DFT results

Q: What does RPBE//r²SCAN+rVV10 give for the reaction 2 N(surface) + 3/2 O2(g) → 3 O(surface) + N2(g) on initially bare GaN(10-10), after replacing 2 N by 3 O at 2.0 places per nm² (simulation cell with a 0.99 nm² cross-section parallel to the surface) (remark: not checked against measurements)?
A: The ΔEr averaged over coverage from 0 to this value is -8.28 eV.

Q: What does rev-vdW-DF2//r²SCAN+rVV10 give for the reaction Cl(surface) + 1/2 F2(g) → F(surface) + 1/2 Cl2(g) on Ge(100)-(2×1) passivated with one Cl per dimer atom, in which 4.7 Cl/nm² have been swapped for F (simulation cell with a 1.28 nm² cross-section parallel to the surface) (remark: r2SCAN+rVV10 missed its lab check on metals)?
A: The ΔEr averaged over coverage from 0 to this value is -1.48 eV.

Q: What does r²SCAN+rVV10 give for the reaction 1/2 N2(g) → N(surface) on initially clean Si(100)-p(2×2) with buckled dimers after adsorption of 1.7 N atoms per nm² (simulation cell with a 1.18 nm² cross-section parallel to the surface) (remark: this method missed its lab check on metals; a rebuilt layer, which a real surface needn't reach)?
A: The ΔEr averaged over coverage from 0 to this value is -1.27 eV.

Q: What does r²SCAN+rVV10 give for the reaction S(g) → S(surface) on S-covered Ir(100) at a coverage of 10.2 S atoms/nm², starting from the clean surface (simulation cell with a 1.18 nm² cross-section parallel to the surface) (remark: this method missed its lab check)?
A: The ΔEr averaged over coverage from 0 to this value is -5.04 eV.